DFT results

| compound | system | functional | nearest-neighbour Si_ads–Ti_surf distance [Å] | shortest bond from adsorbate Si to surface Si [Å] | Si–H bond distance in the adsorbate [Å] | Si–Cl bond distance in the adsorbate [Å] |
|---|---|---|---|---|---|---|
| SiH2Cl adsorbed on Si-terminated C54-TiSi2(111) precovered with 1.7 C6H6 per nm² | 1.82 nm² cell | rev-vdW-DF2 | 2.65 | 2.83 | 1.51 | 2.17 |